DFT results

Calculations on In3B2NAs4 (R3m) with MACE-MPA-0 (machine-learned potential) yield a C44 of 20.81 GPa, a polycrystalline Poisson's ratio ν (Hill average) of 0.349, a theoretical Vickers hardness (Hv, empirical model) of 3.188 GPa, a longitudinal sound velocity vl (polycrystalline) of 4.042 km s⁻¹, a S-wave velocity of the polycrystalline material of 1.946 km s⁻¹ and a Debye temperature from elastic constants of 239.0 K.
Calculations on MoZrSe3Te (P3m1) (at 1 GPa) with r2SCAN+rVV10 yield a ΔV/V of -2.660 %.